## Ni3In2Se2 in R-3m, Al substituting for Ni, 1 in 12
DFT-r2SCAN results
substitution energy: 0.13 eV

## monoclinic SrAsH in P2_1/m, Se-for-As substitution, site fraction 1/16
PET-OMat-S (machine-learned potential) results
substitution energy: -0.77 eV

## trigonal Zr2Pt3Se10 in P-3m1, Cl-for-Se substitution (site 4 of 5), site fraction 1/30
rVV10 results
substitution energy: -0.82 eV

## MoInF6 in R-3, W substituting for Mo, 1 in 4
DFT-HSE06 results
substitution energy: 1.71 eV

## Ga4AlPSb4 in R3m, Zn substituting for Ga (site 3 of 4), 1 in 12
DFT-PBEsol results
remark: doubtful: it relaxed to a cell whose proportions differ from the given one's by over 8%
substitution energy: 0.40 eV

## B-type yttrium(III) oxide, As-for-O substitution (site 5 of 5), site fraction 1/18
DFT-HSE06 results
substitution energy: 7.53 eV

## trigonal GeBiTe3 in P-31m, P-for-Te substitution, site fraction 1/18
r2SCAN+D3(BJ)-ATM results
substitution energy: 1.20 eV

## orthorhombic strontium orthostannate in Cmce, Bi-for-Sn substitution, site fraction 1/4
DFT-r2SCAN results
substitution energy: 3.45 eV